Calculated properties

[derived from HSE06, and from the study of doping limits (r2SCAN+rVV10, against HSE06's band edges)] SnMgNa2S4 (P2/m, no. 10): span between the two doping limits = 1.35 eV
[r2SCAN+rVV10] Zn2Bi2Sb4Te4Se3S4 (P-3m1, no. 164): density = 6.06 g/cm³, energy above competing phases = 54 meV/atom, cohesive energy = 3.01 eV/atom
[r²SCAN] Sr8O9 (Pmma, no. 51): volume = 16.8 Å³ per atom
[r²SCAN] Hf3Al10Ga6Gd12O48 (R-3, no. 148): shear modulus = 84 GPa, Young's modulus = 215 GPa
[r²SCAN] (0001) SnKP surface (P63mc, no. 186) (remark: may be polar): surface energy = 0.42 J/m²
[HSE] KBa23Co7O40N (C2, no. 5): volume = 17.1 Å³ per atom
[r2SCAN+rVV10] MoB6O12 (R-3, no. 148): volume = 10.3 Å³ per atom
[r²SCAN] wurtzite-derived Zn2SbN3: density = 6.32 g/cm³, energy above competing phases = 64 meV/atom, cohesive energy = 3.29 eV/atom